Calculated properties

Compound  Symmetry  Method  Density [g/cm3]  Cohesion energy [eV per atom]
ScVCO2  P21/m  r2SCAN+rVV10  4.42  6.54